{"compound": "Sr2CaAsPO8", "space_group": "R3m, #160", "method": "r²SCAN", "remark": "doubtful: the cell and its end members may not have kept one structure", "mixing enthalpy with respect to R-3m Sr2CaP2O8 and R-3m Sr2CaAs2O8 [meV atom⁻¹]": 9.556}